First-principles data

Crystal	Space group	Functional	Formation enthalpy [eV atom⁻¹]
MnGaSn2S5	Cmc21	r²SCAN+rVV10	-0.68
Ag11Ba3	Immm, No. 71	r2SCAN	-0.18
Br6Fr2KPu	Fm-3m, No. 225	r²SCAN+U	-2.03
LiAcO2	Cmcm	r2SCAN	-2.97